Computed values

Task: estimate the r2SCAN+rVV10 result for C5H6Br2N2 [Cmce].
Answer: theoretical smallest direct gap 3.07 eV

Q: What does HSE06 give for C$_{9}$H$_{12}$N$_{2}$O$_{6}$ [No. 1]?
A: The theoretical smallest direct gap is 4.34 eV and the theoretical band gap with SOC is 4.33 eV.

Q: What does HSE06 give for Cs2RbAlSb2 [Ibam]?
A: The theoretical smallest direct gap is 1.37 eV, the theoretical band gap with SOC is 1.34 eV and the theoretical E$_{g}$^dir (with SOC) is 1.37 eV.

Q: What does HSE06 give for Cu$_{2}$AgLaF$_{8}$ [No. 82]?
A: The theoretical smallest direct gap is 3.88 eV.

Task: estimate the HSE06 result for AlMgCe$_{3}$S$_{7}$ [No. 173].
Answer: theoretical smallest direct gap 3.44 eV

Task: estimate the HSE06 result for CdCu$_{2}$SiSe$_{3}$S [No. 8].
Answer: theoretical smallest direct gap 1.68 eV and theoretical band gap with SOC 1.65 eV

Q: What does HSE06 give for CuNiFeF6 [P42nm]?
A: The theoretical smallest direct gap is 1.29 eV.

Q: What does HSE06 give for HoTl$_{2}$RbCl$_{6}$ [No. 146] (remark: 4f levels left out)?
A: The theoretical smallest direct gap is 5.38 eV.